When the (101) B2BaH11N surface in Pnma (top layer 2 H, then half a plane of H and H) is calculated with r²SCAN, the surface energy is 0.2 J/m².
We ran r2SCAN+rVV10 with HSE06 band edges on a V_S center in Ge2P2S6 in Pc (site 2a at 0.97 0.23 0.55) (remark: further charges may be stable) and found that its unpaired electrons (charge +2) is 0.00, its unpaired electrons (charge +1) is 1, its unpaired electrons (charge 0) is 0.00, its unpaired electrons (charge -1) is 1 and its unpaired electrons (charge -2) is 0.00.
We ran r2SCAN+rVV10 on the (010) surface of LaCrSb3 (lanthanum chromium triantimonide) in Pbcm (top layer half a plane of La2Sb2, then 2 Cr and, on the other side, top layer Sb, then half a plane of La2Sb2 and Sb) and found that its mean surface energy is 0.92 J/m² and its mean tensile surface stress averaged over directions is 0.8 N/m.
When the (103) BiInS3 surface in Pnma (top layer BiS, then S, 3 S, InS and BiIn, from the bulk band edges) is calculated with HSE, the ionization energy is 5.8 eV.
We ran r²SCAN on the (201) OSc6Zr2 surface in C2/m (top layer Sc, then 2 Sc and, on the other side, top layer Zr, then Sc2O) and found that its mean surface energy is 1.25 J/m² and its mean tensile surface stress averaged over directions is 0.9 N/m.
We ran DD-RSH-CAM on Cl on O's site in BiTeO4 in C2 (site 4c at 0.1 0.3 0.36) and found that its transition level above valence band (+1/-1) is 3.05 eV and its transition level below conduction band (+1/-1) is 1.43 eV.
We ran r2SCAN+rVV10 on the (010) CuInMgTe3 surface in Cm (top layer CuInMgTe3, then CuInMgTe3) and found that its surface energy is 0.5 J/m².
When a C_P center in CuIn2PS2 in I-4m2 (in the growth that favours it most) is calculated with r2SCAN with HSE06 band edges, the formation energy with Fermi level at valence band top (charge 0) is 2.60 eV and the formation energy with Fermi level at valence band top (charge -1) is 2.65 eV.
We ran r²SCAN on a V_Al[0] center in cubic titanium trialuminide (Al-rich) and found that its formation energy is 1.1 eV.
We ran r2SCAN with HSE06 band edges on a F_Se center in AlPSeZn in R3m and found that its transition level above valence band (+1/-1) is 2.00 eV and its transition level below conduction band (+1/-1) is 0.92 eV.
We ran r²SCAN on the (10-11) Al3RhY10 surface in P63/mmc (top layer Y, then Y and 2 Al and, on the other side, top layer Y, then 2 Al) and found that its mean surface energy is 1.21 J/m² and its mean tensile surface stress averaged over directions is 1.3 N/m.
When the (101) LaNi2Si2 surface in I4/mmm (top layer half a plane of La, then Ni) is calculated with r²SCAN, the surface energy is 1.6 J/m².
We ran r²SCAN on a V_Ge-H_i pair in Ge (germanium) and found that its binding energy (positive if they attract) (v_Ge(-1) + H_i(+1) → v_Ge–H_i(0)) is 1.68 eV, its binding energy (positive if they attract) (v_Ge(-2) + H_i(+1) → v_Ge–H_i(-1)) is 1.87 eV, its binding energy (positive if they attract) (v_Ge(-1) + H_i(-1) → v_Ge–H_i(-2)) is 1.93 eV and its binding energy (positive if they attract) (v_Ge(-2) + H_i(-1) → v_Ge–H_i(-3)) is 1.70 eV.
We ran r2SCAN+rVV10 with HSE06 band edges on a Vac_O center in V2O5 (divanadium pentoxide) in Pnma (site 4c at 0.29 0.25 0.88) (remark: further charges may be stable) and found that its emission width at 300 K (hole capture at charge +1) is 0.51 eV.
When Fe on Zr's site in ZrOS in P213 is calculated with r2SCAN with HSE06 band edges, the unpaired electrons (charge +3) is 3, the unpaired electrons (charge +2) is 4, the unpaired electrons (charge 0) is 4, the unpaired electrons (charge -1) is 5 and the unpaired electrons (charge -2) is 4.
We ran r²SCAN on the (10-14) As3LiO12Zr2 surface in R-3c (top layer O, then ZrO) and found that its filled surface states above valence top is 0.13 eV, its empty surface states below conduction bottom is 0.21 eV and its tensile surface stress averaged over directions is -0.3 N/m.
When a small electron polaron in Ga7InO12 in P-1 is calculated with r²SCAN (remark: no self-trapped carrier was found), the trapping energy is 0.00 eV.
When interstitial aluminum diffusion in CaF2 (calcium difluoride) (fluorite-type, triply positive) is calculated with HSE (remark: 2 of the search's elastic bands or relaxations gave no result, which could hide a lower path; r2SCAN's value in the smaller cell, where this and the later corrections are taken, differs from the larger cell's by 0.24 eV; this method missed its lab check), the migration barrier (in all three dimensions) is 1.88 eV.
When the (001) As2CaCo2 surface in I4/mmm (top layer half a plane of Ca, then As) is calculated with r²SCAN, the outer atoms move out from slab middle (Ca) is -0.35 Å.
When the (10-11) surface of Ca2LaAg2Al7 in R-3m (ending in half a plane of La over Al) is calculated with r²SCAN, the work function is 3.0 eV.
We ran r²SCAN on the (111) Al18Mg3W2 surface in Fd-3m (top layer 3 Al, then 3 Al and 6 Al) and found that its work function is 4.5 eV.
We ran HSE on a Fe_i center in CN4Si2 in Aea2 and found that its transition level above valence band (-1/-2) is 4.61 eV, its transition level below conduction band (-1/-2) is 1.18 eV, its transition level above valence band (-2/-3) is 5.64 eV and its transition level below conduction band (-2/-3) is 0.15 eV.
We ran r2SCAN with HSE06 band edges on a C_Si center in Ir3Si5 in P21/c (site 4e at 0.45 0.22 0.31) (remark: further charges may be stable) and found that its transition level above valence band (0/-2) is 1.33 eV and its transition level below conduction band (0/-2) is 0.17 eV.
We ran HSE on Al on Zn's site next to Na on Zn's site in wurtzite ZnO in P63mc (remark: a level of Na_Zn may be missing) and found that its binding energy (positive if they attract) (Fermi level at the valence band's top) is 0.60 eV, its binding energy (positive if they attract) (Fermi level at mid-gap) is 0.60 eV, its binding energy (positive if they attract) (Fermi level at the conduction band's bottom) is 0.60 eV and its binding energy (positive if they attract) (between neutral defects) is 3.13 eV.